Computed values

We ran ωB97X-D3(BJ) on the transition state of the gas-phase abstraction Ru(EtCp)2 + F → Ru(cyclo[C(CHCH3)CHCHCHCH])(EtCp) + HF (doublet path) and found that its breaking carbon–hydrogen bond distance is 1.32 Å, its C-H Mayer bond order (breaking bond) is 0.54, its bond-forming F···H distance is 1.21 Å and its MBO(F···H) for the bond being formed is 0.40.